DFT results

r2SCAN meta-GGA gives V segregated at the Σ5 (310)[001] symmetric tilt grain boundary in bcc Mo (substituted for the most compressed Mo atom, one solute atom per 0.78 nm² of grain boundary) (remark: this method missed its lab check) a segregation energy relative to a substitutional site in bulk Mo (negative = favorable segregation) of 0.05 eV.